First-principles data

Y4AuAsSe2 in P2/m, +0.8% uniaxial strain along [010]
functional: DFT (PBEsol)
density of states N(E) averaged over approximately EF ± 0.2 eV: 0.517 states/eV per atom
strain-induced change in total energy: 0.345 meV per atom
uniaxial stress σ (positive in tension): 0.653 GPa

MgPt2Ta in #225
functional: DFT (PBEsol)
remark: without LO-TO splitting
ω_max(Γ): 288 1/cm

In6Al2Sb3As5 in R3m
functional: DFT (r2SCAN)
a-axis length: 4.368 Å
c lattice constant: 85.72 Å
D_calc: 5.214 g/cm3
mean NN distance: 2.635 Å
minimum first-shell coordination distance d_min of In: 2.634 Å
maximum first-shell bond length around indium: 2.829 Å

Ba2ScO4 in I4/mmm
functional: r2SCAN+rVV10
density of states N(E) averaged over approximately EF ± 0.2 eV: 1.150 states/eV per atom